First-principles data

formula & case & theory & remark & result \\
\hline
near-interface V_O plus N for SiO$_2$ on Si(001) (interface model 3) & in the silicon, 0.3 Å away from interface 1 & HISS & one site in one model; not checked against measurements & energy gain on capture of a free N atom (positive if bound) without change of the charge state 0 5.45 eV; energy gained on binding a free nitrogen atom when the Fermi level lies at the conduction band minimum of silicon 6.34 eV \\
PF(a) → F(a) + P(a) dissociation step on the Si-terminated Mo$_5$Si$_3$(110) facet & - & r2SCAN+rVV10//rev-vdW-DF2 & not checked against measurements & reaction energy E$_{rxn}$, non-interacting separate adsorbates -1.27 eV \\
aqueous cleavage of the Ga-O bond of Ga(OH)2(H2O)-OSn(OH)3 (a cluster model of an oxide of In, Ga, Zn or Sn, such as IGZO or ITO) by HF with H3O⁺ & route starting with metal binding of the new group, in 1 M pre-associated etchant with 3 extra explicit solvent waters & r2SCAN-D4/SMD//B3LYP-D4 & this method missed its lab check; the change with temperature is unreliable; the metal has fewer neighbors than in many solids, so may react far more easily than its film; the metal may hold too few waters; ωB97M-V's barriers on metals are below measured ones; forms with a further bridge, which can be much lower, were left out & base-10 logarithm of the per-bond Eyring rate in s⁻¹ at 80 °C and a pre-associated etchant concentration of 1 mol L⁻¹ 5.5 \\
interstitial Ti atom in Si-rich hydrogenated amorphous silicon nitride (a-SiN:H) containing 13 at.% H & Fermi level at the middle of the band gap & r2SCAN+rVV10 on r2SCAN geometries & not checked against measurements; the glass is a bond-switching model; no lower charge was tried & most stable charge state 0.00 e \\